DFT results

[r2SCAN meta-GGA] S-doped In2O3 (Ia-3, 9.5×10²⁰ cm⁻³, 2.08% of O sites substituted), periodic array of neutral dopants, at the undoped r2SCAN lattice, site symmetry 1 (remark: not checked against measurements): mean NN distance d_NN of S = 2.424 Å, minimum nearest-neighbour distance of S = 2.350 Å, d_max(S–NN) = 2.490 Å, S off-center displacement = 0.23 Å, avg. NN bond length of the replaced host atom (undoped) = 2.188 Å
[r2SCAN meta-GGA] AlN (space group P63mc) doped with 3.0×10²¹ cm⁻³ S (6.25% of the N sublattice), periodic array of neutral dopants, at the undoped r2SCAN lattice, site symmetry 3m (remark: not checked against measurements): mean NN distance d_NN of S = 2.223 Å, minimum nearest-neighbour distance of S = 2.218 Å, d_max(S–NN) = 2.237 Å, S off-center displacement = 0.01 Å, spin magnetic moment per dopant atom = 1 μ_B, avg. NN bond length of the replaced host atom (undoped) = 1.891 Å